First-principles data

Formula  Symmetry  System  Theory  Remark  Substitution energy [eV]
CaF2-type CoSi2  -  Ir substituting for Si, 1 out of 32  LDA  doubtful  1.15
ZrMnGe2  P4/nmm  Zn substituting for Mn, 1 out of 8  PBEsol  -  0.48
Y2ZnAl  Amm2  Sn substituting for Zn, 1 out of 6  LDA  doubtful: it includes the strain energy of another functional's geometry  -0.99
Zr5Ru6Al  C2/m  Hf substituting for Zr (site 3 of 3), 1 in 10  MACE-MPA-0 (machine-learned potential)  -  -0.39
Sr3Sc2Cu2O5Se2  I4/mmm  Bi substituting for Se, 1 out of 4  PET-MAD-S 1.6 (machine-learned potential)  -  2.50
Fe7Pt3Ni2  P2/m  Mo substituting for Fe (site 4 of 5), 1 out of 14  PET-OMat-S (machine-learned potential)  -  0.21
L11 PtCu  -  Sn substituting for Pt, 1 out of 16  r2SCAN  -  0.27
Hf5Si3  P6_3/mcm  Zn substituting for Si, 1 out of 12  PBEsol  -  1.70
Pb5Sn3S4Se4  Pmm2  Ga substituting for Sn (site 3 of 3), 1 out of 6  MACE-MPA-0 (machine-learned potential)  -  0.26
BaRh6Si4  P-6m2  Pb substituting for Si (9-fold site), 1 in 12  r²SCAN+SOC  doubtful: it includes the strain energy of another functional's geometry  3.59
Rh7Al  Fm-3m  Au substituting for Rh (next to 2 Al and 10 Rh), 1 in 28  OFR2  doubtful: it includes the strain energy of another functional's geometry  0.59
ZrNbAlC  P6_3mc  Ga substituting for Al, 1 out of 8  PBEsol  -  -0.20
KBa2TlI6  R3  Cs substituting for Ba (site 1 of 2), 1 out of 8  r²SCAN+D4  doubtful: it includes the strain energy of another functional's geometry  3.23
monoclinic LiBaPO4  -  N substituting for O (site 2 of 4), 1 out of 24  r²SCAN+D3(BJ)  -  5.31
w-InN  -  Ag substituting for In, 1 out of 18  r2SCAN  -  4.57
W3RhB3  Cmcm  S substituting for B (next to 2 B), 1 out of 18  r2SCAN  -  4.09